Computed values

rhombohedral mercuric fluorosilicate (HgSiF<sub>6</sub>) (space group R-3, #148)
functional: PBEsol
static dielectric constant: 7.2

tetragonal MgRb<sub>2</sub>GeTe<sub>4</sub> (space group I-42m, #121), +1.6% biaxial strain in the (100) plane
functional: r²SCAN
remark: doubtful
mean electronic relative permittivity: 5.574
long-wavelength refractive index (mean over directions): 2.361